Ordered Mg-for-Ge substitution (1 per 16 Ge sites) in Ge (Fd-3m) (charge-neutral Ge15Mg cell with F-43m symmetry, under [111] uniaxial tensile stress, remaining stresses zero) was studied in DFT-r2SCAN, where its volume change at 1% tensile strain equals 0.5 %, its volume change at 2.5% tensile strain equals 1.2 %, its volume change at 5% tensile strain equals 2.3 %, its volume change at 7.5% tensile strain equals 3.7 %, its volume change at 10% tensile strain equals 5.4 % and its volume change at 12.5% tensile strain equals 7.2 %.